PBEsol gives Si: silicon with 3 Cu added and 1 Si removed, in charge state +1, structure f1d308 an E − E_start of -0.36 eV.